- CaPdAuGa2, (100) film, about 8 Å thick (on the ordered crystal's own axes): DFT (PBEsol) (remark: doubtful) density of states within about 0.2 eV of the Fermi level 0.645 states/eV per atom
- (100)-oriented orthorhombic GaFe5 surface [Cmmm, orthorhombic], 7.8 Å thick layer: HSE06 hybrid DFT density of states within about 0.2 eV of the Fermi level 0.284 states/eV per atom, spin polarisation near the Fermi level -7.85 %, largest spin moment on one atom 3.281 μB
- (100)-oriented orthorhombic AlAu2Ba6 surface [Fmmm, orthorhombic], 5.7 Å thick layer: DFT (PBEsol) density of states within about 0.2 eV of the Fermi level 1.177 states/eV per atom
- (111)-oriented L12-ordered Pt3Co surface, 11.1 Å thick layer: DFT (PBEsol) density of states within about 0.2 eV of the Fermi level 1.456 states/eV per atom, spin polarisation near the Fermi level -40.35 %, largest spin moment on one atom 2.047 μB
- trigonal TiHf3P4 [P3m1, trigonal]: r2SCAN meta-GGA density of states within about 0.2 eV of the Fermi level 0.291 states/eV per atom
- (110)-oriented tetragonal SnRh8 surface [I4/mmm, tetragonal], 11.5 Å thick layer: r2SCAN meta-GGA density of states within about 0.2 eV of the Fermi level 1.463 states/eV per atom
- Cu3Ag, film with its surfaces parallel to the (110) planes, slab thickness ca. 8 Å, Miller indices {100} referred to the underlying cubic lattice: SOGGA (remark: doubtful) density of states within about 0.2 eV of the Fermi level 0.360 states/eV per atom
- (11-20)-oriented hexagonal BiAgBa surface [P-6m2, hexagonal], 12.2 Å thick layer: DFT-LDA density of states within about 0.2 eV of the Fermi level 0.162 states/eV per atom
- Mn4Fe2PtNi3 [P4mm], (110) surface, 6.0 Å film: r2SCAN meta-GGA density of states within about 0.2 eV of the Fermi level 0.691 states/eV per atom, spin polarisation near the Fermi level -51.53 %, largest spin moment on one atom 4.011 μB
- (10-10)-oriented hexagonal Sn2InLa6 surface [P-62m, hexagonal], 22.6 Å thick layer: HSE06 hybrid DFT density of states within about 0.2 eV of the Fermi level 1.064 states/eV per atom
- WNb2, film with its surfaces parallel to the (001) planes, roughly 10 Å in thickness, outermost Nb sites occupied by Si: DFT-LDA density of states within about 0.2 eV of the Fermi level 0.638 states/eV per atom
- tetragonal InCuNi2 [I-4m2, tetragonal]: TASK density of states within about 0.2 eV of the Fermi level 0.526 states/eV per atom, mean Fermi velocity 5.481 10⁵ m/s
- tetragonal Pt2HfMgSr [I-4m2, tetragonal]: TM density of states within about 0.2 eV of the Fermi level 0.623 states/eV per atom
- (10-10)-oriented hexagonal Cu4Ti3Ge2 surface [P-62m, hexagonal], 21.2 Å thick layer: r2SCAN+rVV10 density of states within about 0.2 eV of the Fermi level 0.518 states/eV per atom
- (001)-oriented cubic GaPdBa surface [P213, cubic], 10.2 Å thick layer: r2SCAN meta-GGA density of states within about 0.2 eV of the Fermi level 0.494 states/eV per atom
- (10-10)-oriented trigonal Al7Zn2 surface [P-31m, trigonal], 16.9 Å thick layer: DFT-LDA (remark: doubtful) density of states within about 0.2 eV of the Fermi level 0.379 states/eV per atom
- monoclinic InCuBa3 [C2/m, monoclinic]: DFT (PBEsol) density of states within about 0.2 eV of the Fermi level 1.089 states/eV per atom, shear modulus (Hill average) 6.53 GPa, Young's modulus (Hill average) 17.11 GPa, Poisson's ratio (Hill average) 0.310, longitudinal speed of sound in a polycrystal 2.188 km/s, transverse speed of sound in a polycrystal 1.148 km/s
- (001)-oriented orthorhombic Al2Mo surface [Cmcm, orthorhombic], 9.2 Å thick layer: HSE06 hybrid DFT density of states within about 0.2 eV of the Fermi level 0.507 states/eV per atom
- AlGa2MgCa, film with its surfaces parallel to the (100) planes, ~11 Å thick: DFT-LDA density of states within about 0.2 eV of the Fermi level 0.416 states/eV per atom
- (100)-oriented monoclinic Sn7Au2Ni4 surface [C2/m, monoclinic], 13.2 Å thick layer: r2SCAN meta-GGA density of states within about 0.2 eV of the Fermi level 0.437 states/eV per atom
- tetragonal Al5NiPd4 [P4/mmm, tetragonal]: HSE06 hybrid DFT density of states within about 0.2 eV of the Fermi level 0.252 states/eV per atom
- Au3Pt, film with its surfaces parallel to the (110) planes, ~8 Å thick ({100} of the parent cubic lattice), outermost Au replaced by Cu: DFT (PBEsol) density of states within about 0.2 eV of the Fermi level 0.488 states/eV per atom
- hexagonal AlB2 (aluminum diboride) [P6/mmm, hexagonal], (10-11) facet, 6.1 Å thick layer: optB88-vdW density of states within about 0.2 eV of the Fermi level 0.279 states/eV per atom
- Sn4Au, film with its surfaces parallel to the (010) planes, roughly 12 Å in thickness, outermost Sn sites occupied by Ge: HSE06 hybrid DFT (remark: doubtful) density of states within about 0.2 eV of the Fermi level 0.410 states/eV per atom